Computed values

isolated neutral H–He atom pair, lowest-energy state found, separate α and β spatial orbitals; scalar-relativistic r²SCAN; total spin squared ⟨S²⟩ at an interatomic distance of 0.6 Å: 0.75; total spin squared ⟨S²⟩ at an interatomic distance of 0.7 Å: 0.75; total spin squared ⟨S²⟩ at an interatomic distance of 0.8 Å: 0.75; total spin squared ⟨S²⟩ at an interatomic distance of 0.9 Å: 0.75; total spin squared ⟨S²⟩ at an interatomic distance of 1 Å: 0.75; total spin squared ⟨S²⟩ at an interatomic distance of 1.1 Å: 0.75
isolated neutral Ne–Se atom pair, lowest-energy state found, separate α and β spatial orbitals; scalar-relativistic r²SCAN; total spin squared ⟨S²⟩ at an interatomic distance of 0.45 Å: 0.00; total spin squared ⟨S²⟩ at an interatomic distance of 0.5 Å: 0.55; total spin squared ⟨S²⟩ at an interatomic distance of 0.6 Å: 0.00; total spin squared ⟨S²⟩ at an interatomic distance of 0.7 Å: 0.00; total spin squared ⟨S²⟩ at an interatomic distance of 0.8 Å: 0.00; total spin squared ⟨S²⟩ at an interatomic distance of 0.9 Å: 0.00
isolated neutral He–Si atom pair, lowest-energy state found, separate α and β spatial orbitals; scalar-relativistic r²SCAN; total spin squared ⟨S²⟩ at an interatomic distance of 0.25 Å: 2.01; total spin squared ⟨S²⟩ at an interatomic distance of 0.3 Å: 2.02; total spin squared ⟨S²⟩ at an interatomic distance of 0.35 Å: 2.02; total spin squared ⟨S²⟩ at an interatomic distance of 0.4 Å: 2.03; total spin squared ⟨S²⟩ at an interatomic distance of 0.45 Å: 2.04; total spin squared ⟨S²⟩ at an interatomic distance of 0.5 Å: 2.04
an isolated pair of neutral Ni and Bi atoms, lowest electronic state found, spin-unrestricted; scalar-relativistic r²SCAN; total spin squared ⟨S²⟩ at an interatomic distance of 0.35 Å: 4.76; total spin squared ⟨S²⟩ at an interatomic distance of 0.4 Å: 3.77; total spin squared ⟨S²⟩ at an interatomic distance of 0.45 Å: 0.78; total spin squared ⟨S²⟩ at an interatomic distance of 0.5 Å: 0.76; total spin squared ⟨S²⟩ at an interatomic distance of 0.6 Å: 0.76; total spin squared ⟨S²⟩ at an interatomic distance of 0.7 Å: 0.76
isolated neutral Au–Hg atom pair, lowest-energy state found, separate α and β spatial orbitals; scalar-relativistic r²SCAN; total spin squared ⟨S²⟩ at an interatomic distance of 1.6 Å: 0.76; total spin squared ⟨S²⟩ at an interatomic distance of 1.8 Å: 0.76; total spin squared ⟨S²⟩ at an interatomic distance of 2 Å: 0.76; total spin squared ⟨S²⟩ at an interatomic distance of 2.2 Å: 0.76; total spin squared ⟨S²⟩ at an interatomic distance of 2.4 Å: 0.76; total spin squared ⟨S²⟩ at an interatomic distance of 2.6 Å: 0.76
isolated neutral Ca–Te atom pair, lowest-energy state found, separate α and β spatial orbitals; scalar-relativistic r²SCAN; total spin squared ⟨S²⟩ at an interatomic distance of 2 Å: 0.00; total spin squared ⟨S²⟩ at an interatomic distance of 2.2 Å: 0.00; total spin squared ⟨S²⟩ at an interatomic distance of 2.4 Å: 0.00
isolated neutral Li–Mn atom pair, lowest-energy state found, separate α and β spatial orbitals; scalar-relativistic r²SCAN; total spin squared ⟨S²⟩ at an interatomic distance of 2.2 Å: 6.56; total spin squared ⟨S²⟩ at an interatomic distance of 2.4 Å: 6.65
an isolated pair of neutral Sn and Xe atoms, lowest electronic state found, spin-unrestricted; scalar-relativistic r²SCAN; total spin squared ⟨S²⟩ at an interatomic distance of 2.4 Å: 2.01; total spin squared ⟨S²⟩ at an interatomic distance of 2.6 Å: 2.01; total spin squared ⟨S²⟩ at an interatomic distance of 2.8 Å: 2.01; total spin squared ⟨S²⟩ at an interatomic distance of 3 Å: 2.01; total spin squared ⟨S²⟩ at an interatomic distance of 3.25 Å: 2.01
an isolated pair of neutral N and Tl atoms, lowest electronic state found, spin-unrestricted; scalar-relativistic r²SCAN; total spin squared ⟨S²⟩ at an interatomic distance of 0.5 Å: 0.00; total spin squared ⟨S²⟩ at an interatomic distance of 0.6 Å: 0.00; total spin squared ⟨S²⟩ at an interatomic distance of 0.7 Å: 0.00; total spin squared ⟨S²⟩ at an interatomic distance of 0.8 Å: 0.00; total spin squared ⟨S²⟩ at an interatomic distance of 0.9 Å: 0.00; total spin squared ⟨S²⟩ at an interatomic distance of 1 Å: 0.00
isolated neutral Ni–Lu atom pair, lowest-energy state found, separate α and β spatial orbitals; scalar-relativistic r²SCAN; total spin squared ⟨S²⟩ at an interatomic distance of 0.3 Å: 8.75; total spin squared ⟨S²⟩ at an interatomic distance of 0.35 Å: 8.76; total spin squared ⟨S²⟩ at an interatomic distance of 0.4 Å: 8.76; total spin squared ⟨S²⟩ at an interatomic distance of 0.45 Å: 3.82; total spin squared ⟨S²⟩ at an interatomic distance of 0.5 Å: 3.76; total spin squared ⟨S²⟩ at an interatomic distance of 0.6 Å: 3.75
isolated neutral F–Ca atom pair, lowest-energy state found, separate α and β spatial orbitals; scalar-relativistic r²SCAN; total spin squared ⟨S²⟩ at an interatomic distance of 0.4 Å: 3.75; total spin squared ⟨S²⟩ at an interatomic distance of 0.45 Å: 3.75; total spin squared ⟨S²⟩ at an interatomic distance of 0.5 Å: 3.75; total spin squared ⟨S²⟩ at an interatomic distance of 0.6 Å: 1.26; total spin squared ⟨S²⟩ at an interatomic distance of 0.7 Å: 0.75; total spin squared ⟨S²⟩ at an interatomic distance of 0.8 Å: 0.75
isolated neutral Si–Xe atom pair, lowest-energy state found, separate α and β spatial orbitals; scalar-relativistic r²SCAN; total spin squared ⟨S²⟩ at an interatomic distance of 0.25 Å: 2.00; total spin squared ⟨S²⟩ at an interatomic distance of 0.3 Å: 2.00; total spin squared ⟨S²⟩ at an interatomic distance of 0.35 Å: 2.01; total spin squared ⟨S²⟩ at an interatomic distance of 0.4 Å: 2.00; total spin squared ⟨S²⟩ at an interatomic distance of 0.45 Å: 2.01; total spin squared ⟨S²⟩ at an interatomic distance of 0.5 Å: 6.01
isolated neutral Rb–Cs atom pair, lowest-energy state found, separate α and β spatial orbitals; scalar-relativistic r²SCAN; total spin squared ⟨S²⟩ at an interatomic distance of 0.35 Å: 2.00; total spin squared ⟨S²⟩ at an interatomic distance of 0.4 Å: 2.01; total spin squared ⟨S²⟩ at an interatomic distance of 0.45 Å: 0.00; total spin squared ⟨S²⟩ at an interatomic distance of 0.5 Å: 2.01; total spin squared ⟨S²⟩ at an interatomic distance of 0.6 Å: 1.80; total spin squared ⟨S²⟩ at an interatomic distance of 0.7 Å: 0.00
isolated neutral Fe–Tl atom pair, lowest-energy state found, separate α and β spatial orbitals; scalar-relativistic r²SCAN; total spin squared ⟨S²⟩ at an interatomic distance of 0.35 Å: 0.75; total spin squared ⟨S²⟩ at an interatomic distance of 0.4 Å: 0.76; total spin squared ⟨S²⟩ at an interatomic distance of 0.45 Å: 0.76; total spin squared ⟨S²⟩ at an interatomic distance of 0.5 Å: 0.75; total spin squared ⟨S²⟩ at an interatomic distance of 0.6 Å: 0.76; total spin squared ⟨S²⟩ at an interatomic distance of 0.7 Å: 0.77
isolated neutral Si–Mo atom pair, lowest-energy state found, separate α and β spatial orbitals; scalar-relativistic r²SCAN; total spin squared ⟨S²⟩ at an interatomic distance of 0.5 Å: 0.00; total spin squared ⟨S²⟩ at an interatomic distance of 0.6 Å: 0.00; total spin squared ⟨S²⟩ at an interatomic distance of 0.7 Å: 0.00; total spin squared ⟨S²⟩ at an interatomic distance of 0.8 Å: 0.00; total spin squared ⟨S²⟩ at an interatomic distance of 0.9 Å: 0.00; total spin squared ⟨S²⟩ at an interatomic distance of 1 Å: 0.00
isolated neutral B–Rb atom pair, lowest-energy state found, separate α and β spatial orbitals; scalar-relativistic r²SCAN; total spin squared ⟨S²⟩ at an interatomic distance of 1.5 Å: 2.03; total spin squared ⟨S²⟩ at an interatomic distance of 1.6 Å: 2.03; total spin squared ⟨S²⟩ at an interatomic distance of 1.8 Å: 2.04; total spin squared ⟨S²⟩ at an interatomic distance of 2 Å: 2.02; total spin squared ⟨S²⟩ at an interatomic distance of 2.2 Å: 2.01; total spin squared ⟨S²⟩ at an interatomic distance of 2.4 Å: 2.01
isolated neutral Cl–Te atom pair, lowest-energy state found, separate α and β spatial orbitals; scalar-relativistic r²SCAN; total spin squared ⟨S²⟩ at an interatomic distance of 0.25 Å: 0.75; total spin squared ⟨S²⟩ at an interatomic distance of 0.3 Å: 3.75; total spin squared ⟨S²⟩ at an interatomic distance of 0.35 Å: 0.75; total spin squared ⟨S²⟩ at an interatomic distance of 0.4 Å: 0.75; total spin squared ⟨S²⟩ at an interatomic distance of 0.45 Å: 0.76; total spin squared ⟨S²⟩ at an interatomic distance of 0.5 Å: 3.76
isolated neutral Ru–In atom pair, lowest-energy state found, separate α and β spatial orbitals; scalar-relativistic r²SCAN; total spin squared ⟨S²⟩ at an interatomic distance of 1.4 Å: 0.76; total spin squared ⟨S²⟩ at an interatomic distance of 1.5 Å: 0.75; total spin squared ⟨S²⟩ at an interatomic distance of 1.6 Å: 0.81; total spin squared ⟨S²⟩ at an interatomic distance of 1.8 Å: 3.78; total spin squared ⟨S²⟩ at an interatomic distance of 2 Å: 3.79; total spin squared ⟨S²⟩ at an interatomic distance of 2.2 Å: 3.80
isolated neutral Ar–Br atom pair, lowest-energy state found, separate α and β spatial orbitals; scalar-relativistic r²SCAN; total spin squared ⟨S²⟩ at an interatomic distance of 3 Å: 0.75
isolated neutral Sc–Au atom pair, lowest-energy state found, separate α and β spatial orbitals; scalar-relativistic r²SCAN; total spin squared ⟨S²⟩ at an interatomic distance of 0.3 Å: 6.01; total spin squared ⟨S²⟩ at an interatomic distance of 0.35 Å: 0.00; total spin squared ⟨S²⟩ at an interatomic distance of 0.4 Å: 0.00; total spin squared ⟨S²⟩ at an interatomic distance of 0.45 Å: 0.00; total spin squared ⟨S²⟩ at an interatomic distance of 0.5 Å: 6.01; total spin squared ⟨S²⟩ at an interatomic distance of 0.6 Å: 6.00
an isolated pair of neutral Fe and Ag atoms, lowest electronic state found, spin-unrestricted; scalar-relativistic r²SCAN; total spin squared ⟨S²⟩ at an interatomic distance of 1.3 Å: 3.76; total spin squared ⟨S²⟩ at an interatomic distance of 1.4 Å: 3.76; total spin squared ⟨S²⟩ at an interatomic distance of 1.5 Å: 8.78; total spin squared ⟨S²⟩ at an interatomic distance of 1.6 Å: 8.78; total spin squared ⟨S²⟩ at an interatomic distance of 1.8 Å: 8.78; total spin squared ⟨S²⟩ at an interatomic distance of 2 Å: 4.05
an isolated pair of neutral Rh and Cd atoms, lowest electronic state found, spin-unrestricted; scalar-relativistic r²SCAN; total spin squared ⟨S²⟩ at an interatomic distance of 0.35 Å: 3.86; total spin squared ⟨S²⟩ at an interatomic distance of 0.4 Å: 8.78; total spin squared ⟨S²⟩ at an interatomic distance of 0.45 Å: 8.82; total spin squared ⟨S²⟩ at an interatomic distance of 0.5 Å: 8.77; total spin squared ⟨S²⟩ at an interatomic distance of 0.6 Å: 0.75; total spin squared ⟨S²⟩ at an interatomic distance of 0.7 Å: 0.76
isolated neutral Ar–Ni atom pair, lowest-energy state found, separate α and β spatial orbitals; scalar-relativistic r²SCAN; total spin squared ⟨S²⟩ at an interatomic distance of 0.5 Å: 0.00; total spin squared ⟨S²⟩ at an interatomic distance of 0.6 Å: 0.00; total spin squared ⟨S²⟩ at an interatomic distance of 0.7 Å: 0.00; total spin squared ⟨S²⟩ at an interatomic distance of 0.8 Å: 0.00; total spin squared ⟨S²⟩ at an interatomic distance of 0.9 Å: 0.00; total spin squared ⟨S²⟩ at an interatomic distance of 1 Å: 0.00
isolated neutral Br–Tl atom pair, lowest-energy state found, separate α and β spatial orbitals; scalar-relativistic r²SCAN; total spin squared ⟨S²⟩ at an interatomic distance of 0.35 Å: 0.00; total spin squared ⟨S²⟩ at an interatomic distance of 0.4 Å: 6.01; total spin squared ⟨S²⟩ at an interatomic distance of 0.45 Å: 1.02; total spin squared ⟨S²⟩ at an interatomic distance of 0.5 Å: 1.01; total spin squared ⟨S²⟩ at an interatomic distance of 0.6 Å: 2.05; total spin squared ⟨S²⟩ at an interatomic distance of 0.7 Å: 2.01
isolated neutral Mn–Pt atom pair, lowest-energy state found, separate α and β spatial orbitals; scalar-relativistic r²SCAN; total spin squared ⟨S²⟩ at an interatomic distance of 0.7 Å: 3.79; total spin squared ⟨S²⟩ at an interatomic distance of 0.8 Å: 3.79; total spin squared ⟨S²⟩ at an interatomic distance of 0.9 Å: 3.80; total spin squared ⟨S²⟩ at an interatomic distance of 1 Å: 3.80; total spin squared ⟨S²⟩ at an interatomic distance of 1.1 Å: 3.80; total spin squared ⟨S²⟩ at an interatomic distance of 1.2 Å: 0.75
an isolated pair of neutral Ba and La atoms, lowest electronic state found, spin-unrestricted; scalar-relativistic r²SCAN; total spin squared ⟨S²⟩ at an interatomic distance of 0.8 Å: 3.77; total spin squared ⟨S²⟩ at an interatomic distance of 0.9 Å: 3.76; total spin squared ⟨S²⟩ at an interatomic distance of 1 Å: 3.76; total spin squared ⟨S²⟩ at an interatomic distance of 1.1 Å: 3.76; total spin squared ⟨S²⟩ at an interatomic distance of 1.2 Å: 3.76; total spin squared ⟨S²⟩ at an interatomic distance of 1.3 Å: 3.77
an isolated pair of neutral He and Cl atoms, lowest electronic state found, spin-unrestricted; scalar-relativistic r²SCAN; total spin squared ⟨S²⟩ at an interatomic distance of 2 Å: 0.76; total spin squared ⟨S²⟩ at an interatomic distance of 2.2 Å: 0.76; total spin squared ⟨S²⟩ at an interatomic distance of 2.4 Å: 0.76; total spin squared ⟨S²⟩ at an interatomic distance of 2.6 Å: 0.76
Cu + Cu system (two neutral atoms in free space), lowest-energy state found, separate α and β spatial orbitals; scalar-relativistic r²SCAN; total spin squared ⟨S²⟩ at an interatomic distance of 1.2 Å: 0.52; total spin squared ⟨S²⟩ at an interatomic distance of 1.3 Å: 0.09; total spin squared ⟨S²⟩ at an interatomic distance of 1.4 Å: 0.00; total spin squared ⟨S²⟩ at an interatomic distance of 1.5 Å: 0.00; total spin squared ⟨S²⟩ at an interatomic distance of 1.6 Å: 0.00; total spin squared ⟨S²⟩ at an interatomic distance of 1.8 Å: 0.00
an isolated pair of neutral H and Sc atoms, lowest electronic state found, spin-unrestricted; scalar-relativistic r²SCAN; total spin squared ⟨S²⟩ at an interatomic distance of 0.25 Å: 2.03; total spin squared ⟨S²⟩ at an interatomic distance of 0.3 Å: 2.01; total spin squared ⟨S²⟩ at an interatomic distance of 0.35 Å: 2.01; total spin squared ⟨S²⟩ at an interatomic distance of 0.4 Å: 0.00; total spin squared ⟨S²⟩ at an interatomic distance of 0.45 Å: 0.00; total spin squared ⟨S²⟩ at an interatomic distance of 0.5 Å: 0.00
isolated neutral Sc–Bi atom pair, lowest-energy state found, separate α and β spatial orbitals; scalar-relativistic r²SCAN; total spin squared ⟨S²⟩ at an interatomic distance of 0.7 Å: 2.02; total spin squared ⟨S²⟩ at an interatomic distance of 0.8 Å: 2.01; total spin squared ⟨S²⟩ at an interatomic distance of 0.9 Å: 2.00; total spin squared ⟨S²⟩ at an interatomic distance of 1 Å: 2.00; total spin squared ⟨S²⟩ at an interatomic distance of 1.1 Å: 2.01; total spin squared ⟨S²⟩ at an interatomic distance of 1.2 Å: 2.01
isolated neutral Ne–Br atom pair, lowest-energy state found, separate α and β spatial orbitals; scalar-relativistic r²SCAN; total spin squared ⟨S²⟩ at an interatomic distance of 1.6 Å: 0.75; total spin squared ⟨S²⟩ at an interatomic distance of 1.8 Å: 0.75; total spin squared ⟨S²⟩ at an interatomic distance of 2 Å: 0.75; total spin squared ⟨S²⟩ at an interatomic distance of 2.2 Å: 0.75; total spin squared ⟨S²⟩ at an interatomic distance of 2.4 Å: 0.75; total spin squared ⟨S²⟩ at an interatomic distance of 2.6 Å: 0.75
isolated neutral Sr–I atom pair, lowest-energy state found, separate α and β spatial orbitals; scalar-relativistic r²SCAN; total spin squared ⟨S²⟩ at an interatomic distance of 0.8 Å: 0.75; total spin squared ⟨S²⟩ at an interatomic distance of 0.9 Å: 0.75; total spin squared ⟨S²⟩ at an interatomic distance of 1 Å: 0.75; total spin squared ⟨S²⟩ at an interatomic distance of 1.1 Å: 3.76; total spin squared ⟨S²⟩ at an interatomic distance of 1.2 Å: 3.76; total spin squared ⟨S²⟩ at an interatomic distance of 1.3 Å: 3.76